DFT results

## Pd₂Ni₃Fe₂ in C2/m
r²SCAN + SOC results
magnetic anisotropy energy density: 0.046 MJ/m³
magnetocrystalline anisotropy energy: 0.0050 meV per magnetic atom

## P63/mmc MoSe2(0001) on R-3m Ge4As2Te7(0001)
r²SCAN+rVV10 with HSE06 band edges results
E_v(MoSe₂) - E_v(Ge₄As₂Te₇): -0.66 eV
E_c(MoSe₂) - E_c(Ge₄As₂Te₇): 0.60 eV

## film of W(110) on YAlO₃(010)
r²SCAN+rVV10 results
remark: this method failed a lab check: a work of adhesion's change between two substrates
interface separation energy: 1.50 J m⁻²
min(W_sep, 2γ_metal): 1.50 J m⁻²
θ_c: 128 deg

## ZnAuSrGe₂ in I4̄m2, 197Au Mössbauer spectrum
r2SCAN results
Au quadrupole splitting: -0.99 mm/s
main component V_zz of the EFG tensor at Au: -9.36 ×10²¹ V/m²
asymmetry parameter η of the Au EFG tensor: 0.00

## K5UO6 in C2/m
r²SCAN shifted to the HSE06 gap results
theoretical excess of the optical onset over the energy gap: 0.14 eV

## In₀.₃₁₂₅Al₀.₄₃₇₅Ga₀.₂₅N/InₓGa₁₋ₓN (x = 0.1875) heterojunction, pseudomorphic on ZnO(0001)
HSE06 + SOC results
remark: the electron barrier from the first layer into the second missed its lab check
E_c(In₀.₁₈₇₅Ga₀.₈₁₂₅N) - E_c(In₀.₃₁₂₅Al₀.₄₃₇₅Ga₀.₂₅N): -0.119 eV

## TiSrBaSe₄ in P2₁/m
r²SCAN + SOC results
undoped Seebeck coefficient at 900 K: 504 μV/K

## I-42d MgGeAs2(001) on Fd-3m Ge(100), fit 3
r²SCAN+rVV10 with HSE06 band edges results
remark: this method missed its lab check
E_c(MgGeAs₂) - E_c(Ge): 0.27 eV

## FeAg₂SrF₈ in P2/m
r²SCAN+U shifted to the HSE06 gap results
ideal PCE at 0.5 μm absorber thickness (direct transitions only): 24.4 %

## LaFeNiP2 in I-4m2
r²SCAN + SOC results
magnetic anisotropy energy density: 0.21 MJ/m³
magnetocrystalline anisotropy energy: 0.11 meV per magnetic atom

## Cmc21 Bi2GeO5(100) on I4/mcm Ba3SiO5(110)
r²SCAN+rVV10 with HSE06 band edges results
remark: this method missed its lab check
E_c(Bi₂GeO₅) - E_c(Ba₃SiO₅): -1.77 eV

## AuAsO₄ in Cc
r²SCAN+rVV10 results
main component V_zz of the EFG tensor at Au: 13.2 ×10²¹ V/m²
asymmetry parameter η of the Au EFG tensor: 0.99
Au NQCC (absolute value): 175 MHz
highest-frequency Au NQR line: 101 MHz

## BaAlF6 in R-3m
r2SCAN results
ε′(633 nm): 1.0

## SiO₂ gate dielectric on Si₁₋ₓGeₓ (x = 0.25) (001)
r²SCAN with HSE06 band edges results
remark: the glass was annealed by switching bonds; this method missed its lab check
internal photoemission barrier: 3.40 eV

## IrI₂Br in C2/m, 193Ir Mössbauer spectrum
r²SCAN+rVV10 results
Ir quadrupole splitting: 0.70 mm/s
main component V_zz of the EFG tensor at Ir: 4.34 ×10²¹ V/m²
asymmetry parameter η of the Ir EFG tensor: 0.57

## monoclinic B₄C(010)/orthorhombic CaBr₂(010) interface
r²SCAN+rVV10 results
work of separation per unit area: 0.21 J m⁻²
shortest nearest-neighbour distance across the interface: 2.25 Å
interface dipole potential: -0.32 eV

## Y(SeO3)2 in P21/c
r2SCAN results
rms vibrational amplitude of Y in the a direction at 298 K: 0.073 Å
rms vibrational amplitude of Y in the b direction at 298 K: 0.082 Å
√⟨u_c²⟩ of Y at 298 K: 0.087 Å
rms vibrational amplitude of Se in the a direction at 298 K: 0.090 Å
rms vibrational amplitude of Se in the b direction at 298 K: 0.086 Å
√⟨u_c²⟩ of Se at 298 K: 0.092 Å

## Rh₂RuCr in Pmm2
r2SCAN results
Néel transition temperature: 880 K

## Mg6IrAg5 in Immm
r2SCAN results
main component V_zz of the EFG tensor at Ir: 2.66 ×10²¹ V/m²
asymmetry parameter η of the Ir EFG tensor: 0.30
Ir NQCC (absolute value): 52.5 MHz
highest-frequency Ir NQR line: 26.7 MHz

## Cs8Au3Br4 in C2/m
r²SCAN+rVV10 results
average electron effective mass: 0.98 m_e

## In₄PdIrSr₂ in Amm2
r2SCAN results
main component V_zz of the EFG tensor at Ir: 16.2 ×10²¹ V/m²
asymmetry parameter η of the Ir EFG tensor: 0.23
Ir NQCC (absolute value): 320 MHz
highest-frequency Ir NQR line: 161 MHz

## ZrSc₅ in P6̄2m
r2SCAN results
number of electrons outside the atoms per formula unit: 0.27

## CH₃LiO₃ in Pna2₁
r²SCAN+rVV10 and r²SCAN results
e⁻ polaron eff. mass: 16 m_e

## Ru₅MnSc₂B₂ in P4/mbm
r²SCAN + SOC results
Mn orbital moment for magnetization along the c axis: 0.018 Bohr magnetons
B orbital moment for magnetization along the c axis: -0.001 Bohr magnetons
μ_orb of Mn (spins ∥ a): 0.022 Bohr magnetons
μ_orb of B (spins ∥ a): -0.002 Bohr magnetons